Computed values

vacuum-separated ZrO₂ (010) slab containing 6 cation planes and constructed from the non-centrosymmetric orthorhombic structure (space group Pca2_1), unpassivated surfaces, 1×2 lateral cell, c as the polar axis by r2SCAN+rVV10 (remark: not checked against measurements) -> surface stress along the 5.08 Å cell edge (tensile positive) -2.11 N/m, surface stress component perpendicular to the 5.08 Å axis (positive in tension) 2.92 N/m, magnitude of the surface shear stress along the 5.08 Å cell edge 0.21 N/m